Calculated properties

We ran a study of an altermagnet's splitting in HSE06 (with r²SCAN's k-mesh correction) on Zn<sub>2</sub>MnCr<sub>3</sub>O<sub>8</sub> (P2/c, #13) (remark: from a coarse k-mesh) and found that its HSE06 mean altermagnetic band splitting is 0.014 eV.
When CuNiTe<sub>2</sub>O<sub>8</sub> (P2<sub>1</sub>/c, #14) is calculated with a study of an altermagnet's splitting in HSE06 (with r²SCAN's k-mesh correction) (remark: from a coarse k-mesh), the HSE06 mean altermagnetic band splitting is 0.050 eV.
When VBr3 (Ama2) is calculated with a test of r²SCAN+U+rVV10's magnetic order (no splitting calculated), the HSE06 mean altermagnetic band splitting is 0.000 eV.
When SrCuF4 (Cmc21) is calculated with a test of r²SCAN's magnetic order (no splitting calculated), the HSE06 mean altermagnetic band splitting is 0.000 eV.
When TiMoBr<sub>6</sub> (P4<sub>2</sub>/m, #84) is calculated with a study of an altermagnet's splitting in HSE06 (with r²SCAN+U+rVV10's k-mesh correction) (remark: from a coarse k-mesh), the HSE06 mean altermagnetic band splitting is 0.095 eV.
When Sr2Pb2CuFeO6 (Pnc2) is calculated with a test of r²SCAN+U's magnetic order (no splitting calculated), the HSE06 mean altermagnetic band splitting is 0.000 eV.
We ran a study of an altermagnet's splitting in HSE06 (with r²SCAN+U's k-mesh correction) on ZnCoMnO3 (Cc) and found that its HSE06 mean altermagnetic band splitting is 0.035 eV.
We ran a test of r²SCAN+U+rVV10's magnetic order (no splitting calculated) on VF<sub>2</sub> (Pa-3, #205) and found that its HSE06 mean altermagnetic band splitting is 0.000 eV.
We ran a test of r²SCAN+rVV10's magnetic order (no splitting calculated) on Cs2BeMn2Te4 (Ibam) and found that its HSE06 mean altermagnetic band splitting is 0.000 eV.
We ran a test of r²SCAN+U's magnetic order (no splitting calculated) on Mn2O(AsO4) (C2/c) and found that its HSE06 mean altermagnetic band splitting is 0.000 eV.
When AlCrO<sub>3</sub> (R32, #155) is calculated with a test of r²SCAN+U's magnetic order (no splitting calculated), the HSE06 mean altermagnetic band splitting is 0.000 eV.
We ran a test of r²SCAN's magnetic order (no splitting calculated) on KRuO3 (Fd-3m) and found that its HSE06 mean altermagnetic band splitting is 0.000 eV.
When NbTcO<sub>4</sub> (P2<sub>1</sub>, #4) is calculated with a study of an altermagnet's splitting in HSE06 (with r²SCAN's k-mesh correction) (remark: from a coarse k-mesh), the HSE06 mean altermagnetic band splitting is 0.123 eV.
We ran a study of an altermagnet's splitting in HSE06 (with r²SCAN+rVV10's k-mesh correction) on CuFeVO<sub>5</sub> (C2/c, #15) and found that its HSE06 mean altermagnetic band splitting is 0.056 eV.
We ran a test of r²SCAN+U's magnetic order (no splitting calculated) on ZnCo<sub>2</sub>O<sub>3</sub> (Cmc2<sub>1</sub>, #36) and found that its HSE06 mean altermagnetic band splitting is 0.000 eV.
When LiMnCrF<sub>6</sub> (P4<sub>2</sub>nm, #102) is calculated with a study of an altermagnet's splitting in HSE06 (with r²SCAN+U's k-mesh correction), the HSE06 mean altermagnetic band splitting is 0.061 eV.